Computed values

- Cu in Fm-3m, Al-S pair (Al on Cu's site and S on Cu's site), 108-site supercell, 4.42 Å apart, on lattice sites 4.37 Å apart, sharing 2 host neighbours: r2SCAN meta-GGA change in the relaxation volume on pairing -0.1 Å³, largest displacement of a host atom 0.04 Å, Bader charge of Al 1.76 e, shortest Al-Cu distance 2.53 Å, displacement of Al off the lattice site 0.02 Å, Bader charge of S -0.75 e